DFT results

| formula | space group | case | functional | remark | result | measured |
|---|---|---|---|---|---|---|
| PbAl2ZrO6 | R32 | - | DFT-r2SCAN | - | density 7.122 g/cm³; mean distance to the nearest neighbour 1.972 Å; lattice constant a 5.296 Å; lattice constant c 12.91 Å; mean distance from the Pb site to its 12 nearest neighbours 2.675 Å | - |
| TaN | P63/mmc | - | DFT-r2SCAN | doubtful | density 15.20 g/cm³; mean distance to the nearest neighbour 2.213 Å | TaN (hexagonal, P-62m): density = 14.36 g/cm³ (theoretical (X-ray) density) |
| EuAgGa3 | I4mm | - | DFT-PBEsol | not the ground state | density 7.843 g/cm³; mean distance to the nearest neighbour 2.677 Å; lattice constant a 4.235 Å; lattice constant c 11.07 Å; mean distance from the Eu site to its 16 nearest neighbours 3.367 Å | - |
| SnHgSe2 | P3m1 | - | r2SCAN+rVV10 | - | density 6.428 g/cm³; mean distance to the nearest neighbour 2.681 Å; lattice constant a 4.231 Å; lattice constant c 15.90 Å; mean distance from the Hg site to its 3 nearest neighbours 2.578 Å | - |
| AuIn2 | I4/mcm | - | DFT-r2SCAN | - | density 10.64 g/cm³; mean distance to the nearest neighbour 2.922 Å; lattice constant a 6.832 Å; lattice constant c 5.707 Å; mean distance from the Au site to its 10 nearest neighbours 2.935 Å | AuIn2 (Fm-3m): density = 10.3 g/cm³ |
| BaCuSeO6 | P312 | - | DFT-r2SCAN | - | density 5.047 g/cm³; mean distance to the nearest neighbour 1.908 Å; lattice constant a 4.984 Å; lattice constant c 5.749 Å; mean distance from the Se site to its 6 nearest neighbours 1.795 Å | - |
| TiPt2S2Se4 | P3m1 | - | r2SCAN+D3(BJ) | - | density 7.200 g/cm³; mean distance to the nearest neighbour 2.473 Å; lattice constant a 3.615 Å; lattice constant c 16.66 Å; mean distance from the Ti site to its 6 nearest neighbours 2.516 Å | - |
| BaSr2Cd3O6 | C2 | - | DFT-HSE06 | - | density 5.636 g/cm³; mean distance to the nearest neighbour 2.228 Å; lattice constant a 10.56 Å; lattice constant b 5.906 Å; lattice constant c 7.047 Å; β of the conventional cell 90.59 ° | - |
| K2TaCl6 | Fm-3m | -1% biaxial strain in the (110) plane | DFT-r2SCAN | - | density 3.301 g/cm³; mean distance to the nearest neighbour 2.634 Å; shortest distance from K to its first shell of neighbours 3.455 Å; longest distance from K to its first shell of neighbours 3.516 Å; strain normal to the (110) plane 0.749 % | unstrained K2TaCl6 (phase not stated): density = 3.017 g/cm³ |
| β-SnS | Cmcm | - | r2SCAN+rVV10 | - | density 5.247 g/cm³; mean distance to the nearest neighbour 2.574 Å; lattice constant a 4.062 Å; lattice constant b 11.56 Å; lattice constant c 4.063 Å; mean distance from the Sn site to its 5 nearest neighbours 2.827 Å | SnS (Pnma): density = 5.27 g/cm³ |
| Rb2KCu3As2 | R-3m | - | DFT-HSE06 | - | density 4.189 g/cm³; mean distance to the nearest neighbour 2.812 Å; lattice constant a 6.036 Å; lattice constant c 20.75 Å; mean distance from the As site to its 3 nearest neighbours 2.350 Å | - |
| VHg | Pm-3m | - | DFT-PBEsol | not the ground state | density 12.14 g/cm³; mean distance to the nearest neighbour 2.817 Å; lattice constant a 3.253 Å; shortest distance from Hg to another atom 2.817 Å | - |
| Mn2Co2Ni3 | Cmmm | - | DFT-r2SCAN | not the ground state | density 8.240 g/cm³; mean distance to the nearest neighbour 2.402 Å; lattice constant a 3.757 Å; lattice constant b 17.21 Å; lattice constant c 2.517 Å; mean distance from the Mn site to its 12 nearest neighbours 2.577 Å | - |
| LiMgPtAs | F-43m | - | DFT-r2SCAN | - | density 8.198 g/cm³; mean distance to the nearest neighbour 2.706 Å; lattice constant a 6.250 Å; mean distance from the As site to its 8 nearest neighbours 2.706 Å | - |
| Ni2SSe2 | R-3m | - | rev-vdW-DF2 | - | density 6.359 g/cm³; mean distance to the nearest neighbour 2.369 Å; lattice constant a 3.464 Å; lattice constant c 23.18 Å; mean distance from the Ni site to its 6 nearest neighbours 2.401 Å | - |
| B5AlN4P2 | R3 | - | DFT-r2SCAN | - | density 3.076 g/cm³; mean distance to the nearest neighbour 1.623 Å; lattice constant a 4.948 Å; lattice constant c 15.20 Å; mean distance from the B site to its 4 nearest neighbours 1.769 Å | - |
| Nb2SSeTe2 | P3m1 | - | r2SCAN+rVV10 | - | density 6.287 g/cm³; mean distance to the nearest neighbour 2.626 Å; lattice constant a 3.547 Å; lattice constant c 26.76 Å; mean distance from the Nb site to its 6 nearest neighbours 2.672 Å | - |
| ordered Ba0.25Ca0.75Te | Cmmm | - | DFT-HSE06 | - | density 4.518 g/cm³; mean distance to the nearest neighbour 3.225 Å; lattice constant a 9.282 Å; lattice constant b 13.12 Å; lattice constant c 4.637 Å; mean distance from the Te site to its 6 nearest neighbours 3.282 Å | - |
| Ca4PdS6 | R-3c | - | DFT-PBEsol | - | density 3.334 g/cm³; mean distance to the nearest neighbour 2.559 Å; lattice constant a 10.88 Å; lattice constant c 13.38 Å; mean distance from the S site to its first shell of neighbours 2.422 Å | - |
| PdS | P63/mmc | - | DFT-PBEsol | - | density 7.314 g/cm³; mean distance to the nearest neighbour 2.506 Å; lattice constant a 3.584 Å; lattice constant c 5.652 Å; mean distance from the S site to its 6 nearest neighbours 2.506 Å | PdS (P42/m): density = 6.6 g/cm³ (298 K) |
| ordered ScIn0.5Ga0.5O3 | R3 | R3 order with 33% unlike pairs | DFT-r2SCAN | - | density 5.013 g/cm³; mean distance to the nearest neighbour 2.027 Å; lattice constant a 5.310 Å; lattice constant c 30.15 Å | - |
| Pb3SeO6 | R-3 | - | DFT-HSE06 | - | density 9.035 g/cm³; mean distance to the nearest neighbour 2.010 Å; lattice constant a 6.203 Å; lattice constant c 13.18 Å; mean distance from the Pb site to its first shell of neighbours 2.717 Å | - |
| GeTe5 | Cmcm | - | r2SCAN+rVV10 | - | density 5.819 g/cm³; mean distance to the nearest neighbour 2.951 Å; lattice constant a 3.958 Å; lattice constant b 16.75 Å; lattice constant c 12.24 Å; mean distance from the Ge site to its 8 nearest neighbours 3.312 Å | - |
| MnPtCu2 | P4/mmm | - | DFT-PBEsol | - | density 12.12 g/cm³; mean distance to the nearest neighbour 2.631 Å; lattice constant a 3.733 Å; lattice constant c 3.708 Å; mean distance from the Cu site to its 12 nearest neighbours 2.634 Å | - |